First-principles data

B2NP in P-4m2, (100) surface, 10.1 Å film by LDA -> computed band gap E_g 0.00 eV